- Cr2ZrS4, (001) film, about 11 Å thick (on the ordered crystal's own axes): HSE06 mean density of states in a window of roughly ±0.2 eV centred on E_F 0.286 states/eV per atom, spin polarisation of the electronic states near the Fermi level 44.37 %, largest atomic spin magnetic moment 3.296 μB
- ordered Sb₂Se₁.₅Te₁.₅ [Immm], (010)-oriented surface, 9.1 Å thick film: HISS mean density of states in a window of roughly ±0.2 eV centred on E_F 0.369 states/eV per atom
- Al2 In1 Ni3, thin film exposing the (110) face, thickness ≈ 8 Å, indices referred to the ordered cell, Mg substituted for the outermost Al: PBEsol mean density of states in a window of roughly ±0.2 eV centred on E_F 0.476 states/eV per atom
- Nb1 S2 Se2 W1 [C2/m], 2D slab, 1 monolayer: rVV10 mean density of states in a window of roughly ±0.2 eV centred on E_F 0.560 states/eV per atom
- Mg5ZnGa4 [P4/mmm], (110) surface, 7.0 Å film: HSE06 (remark: doubtful) mean density of states in a window of roughly ±0.2 eV centred on E_F 0.307 states/eV per atom
- Pd2 Sc2 Sn1 [R-3m], (0001)-oriented surface, 9.8 Å thick film: LDA mean density of states in a window of roughly ±0.2 eV centred on E_F 0.793 states/eV per atom
- Ca2 Sr1 Zn2 [I4/mmm], (100)-oriented surface, 9.8 Å thick film: r2SCAN mean density of states in a window of roughly ±0.2 eV centred on E_F 0.839 states/eV per atom
- Ti4Ir2Co [R-3m], (0001) surface, 13.8 Å film: PBEsol mean density of states in a window of roughly ±0.2 eV centred on E_F 0.813 states/eV per atom, spin polarisation of the electronic states near the Fermi level 29.67 %, largest atomic spin magnetic moment 0.720 μB
- Co5 Fe6 Ni1 [P-3m1], (10-10)-oriented surface, 3.4 Å thick film: HSE06 (remark: doubtful) mean density of states in a window of roughly ±0.2 eV centred on E_F 0.226 states/eV per atom, spin polarisation of the electronic states near the Fermi level 4.77 %
- Ga1 Pd1 Rh1 Zn1 [P4mm], (110)-oriented surface, 8.6 Å thick film: HSE12 mean density of states in a window of roughly ±0.2 eV centred on E_F 0.244 states/eV per atom
- Nb5Mo4Cu [P4/mmm], (101) surface, 9.4 Å film: HSE12s mean density of states in a window of roughly ±0.2 eV centred on E_F 0.679 states/eV per atom
- Eu1 Hg3, thin film exposing the (0001) face, ~8 Å thick: PBEsol+SOC (remark: not the ground state) mean density of states in a window of roughly ±0.2 eV centred on E_F 1.318 states/eV per atom, largest atomic spin magnetic moment 6.606 μB, highest atom-resolved orbital moment m_L in absolute value 0.304 μB
- Ca1 Co1 Sb2 [P4/nmm], (100)-oriented surface, 8.5 Å thick film: r2SCAN mean density of states in a window of roughly ±0.2 eV centred on E_F 0.460 states/eV per atom, spin polarisation of the electronic states near the Fermi level -2.10 %, largest atomic spin magnetic moment 1.793 μB
- Ge1 La1 Pt2 [Cmcm], (001)-oriented surface, 12.5 Å thick film: PBEsol mean density of states in a window of roughly ±0.2 eV centred on E_F 0.472 states/eV per atom
- Mo2 Ni1 Ru3 [P3m1], (11-20)-oriented surface, 4.1 Å thick film: HSE06 mean density of states in a window of roughly ±0.2 eV centred on E_F 0.667 states/eV per atom
- MoP2 [Cmc21], (100) surface, 9.4 Å film: r2SCAN mean density of states in a window of roughly ±0.2 eV centred on E_F 0.599 states/eV per atom
- MgZrRuRh [F-43m], (110) surface, 4.5 Å film: r²SCAN+D3(BJ)-ATM mean density of states in a window of roughly ±0.2 eV centred on E_F 0.994 states/eV per atom
- Mo6 V1 [R-3m], (0001)-oriented surface, 18.8 Å thick film: HSE06 mean density of states in a window of roughly ±0.2 eV centred on E_F 0.439 states/eV per atom
- Cu8GaAl2 [P-1], (100) surface, 7.1 Å film: r2SCAN (remark: doubtful) mean density of states in a window of roughly ±0.2 eV centred on E_F 0.374 states/eV per atom
- Sb1 Sc2 Te1 [P4/mmm], (110)-oriented surface, 11.6 Å thick film: PBEsol mean density of states in a window of roughly ±0.2 eV centred on E_F 0.543 states/eV per atom
- Pd2 Si1 [P4/nmm]: TM mean density of states in a window of roughly ±0.2 eV centred on E_F 0.134 states/eV per atom
- Ba2TaAs3 [Cmcm], (100) surface, 6.4 Å film: PBEsol (remark: doubtful) mean density of states in a window of roughly ±0.2 eV centred on E_F 0.365 states/eV per atom
- Heusler HfPd₂Sn, (110)-oriented surface, 4.6 Å thick film: HSE06 mean density of states in a window of roughly ±0.2 eV centred on E_F 0.433 states/eV per atom
- Ir6 Ta7 [R-3m], (10-11)-oriented surface, 8.9 Å thick film: HSE03 mean density of states in a window of roughly ±0.2 eV centred on E_F 0.787 states/eV per atom
- Ag5 Pd1 Sn2 [P3m1], (11-20)-oriented surface, 4.6 Å thick film: PBEsol mean density of states in a window of roughly ±0.2 eV centred on E_F 0.370 states/eV per atom
- F2 O2 Rb1 [C2/m]: WC mean density of states in a window of roughly ±0.2 eV centred on E_F 0.862 states/eV per atom
- Al1 N1 Ni1 Sc1 [P4/nmm], (100)-oriented surface, 6.6 Å thick film: HSE06 mean density of states in a window of roughly ±0.2 eV centred on E_F 0.291 states/eV per atom
- Ga5 Ti2 [P4/mbm], (100)-oriented surface, 18.1 Å thick film: r2SCAN mean density of states in a window of roughly ±0.2 eV centred on E_F 0.676 states/eV per atom
- Al4 Cu2 Ti3 [C2/m], (001)-oriented surface, 13.5 Å thick film: r²SCAN+rVV10 mean density of states in a window of roughly ±0.2 eV centred on E_F 0.515 states/eV per atom
- Cu2 Ge3 Sr3 [Cmcm], (010)-oriented surface, 11.4 Å thick film: r²SCAN+rVV10 mean density of states in a window of roughly ±0.2 eV centred on E_F 0.690 states/eV per atom
- BaOsFeO6 [P312]: r2SCAN mean density of states in a window of roughly ±0.2 eV centred on E_F 0.335 states/eV per atom, spin polarisation of the electronic states near the Fermi level -99.30 %
- B1 Hf3 Se3 [P2₁/m], (010)-oriented surface, 3.6 Å thick film: r2SCAN mean density of states in a window of roughly ±0.2 eV centred on E_F 0.313 states/eV per atom